DFT results

Crystal; Space group; Theory; Remark; net magnetic moment μ [Bohr magnetons per atom]
tarbuttite (Zn2(PO4)(OH)); -; r2SCAN+rVV10; -; 0.0
orthorhombic CuGeAsSe; #31; DFT-HSE06; -; 0.0
Ba4Ta2O9; P63/m; DFT-HSE06; -; 0.0
Ta2Sb4O11; P-1; DFT-r2SCAN; -; 0.0
HgIn2Se3; C2/m; r2SCAN+rVV10; -; 0.0
tetragonal NaCuSe; #129; r2SCANh; -; 0.0
Ta8Mo; I4/mmm; DFT-r2SCAN; -; 0.0
orthorhombic Sc4GeS2; #63; r2SCAN+rVV10; -; 0.0
tetragonal DyPd2As2; #139; DFT-PBEsol; 4f moments left out; 0.0
rhombohedral Zr3C; #166; DFT-PBEsol; -; 0.0
orthorhombic LiAlTe2; #33; DFT-HSE06; -; 0.0
cubic Pb8Zr7WO24; #221; r2SCANh; -; 0.1
ilmenite-type AgBiO3; -; DFT-r2SCAN; -; 0.0
CaAu5; F-43m; DFT-r2SCAN; -; 0.0
cubic Zr6Rh7Ga16; #225; DFT-r2SCAN; -; 0.0
c-BP; -; DFT-r2SCAN; -; 0.0